Within r2SCAN+rVV10, the reaction Sn* + 4 F* + CH3SH(g) → Sn vacancy + SnF3(SCH3)(g) + HF(g) at a top Sn atom (originally bonded to 6 F) on SnF4(001) (1.65 nm² cell) (remark: this method missed its lab check on which materials etch) is found to have an overall reaction energy, normalised to the number of atoms removed of 4.22 eV.